Calculated properties

dissociative electron attachment to gas-phase SiH₂(py) yielding SiH₂⁻ and pyridine, py: pyridine / ωB97M-V//ωB97X-D3(BJ) (remark: not checked against measurements) / 0 K thermochemical limit for the reaction: 0.26 eV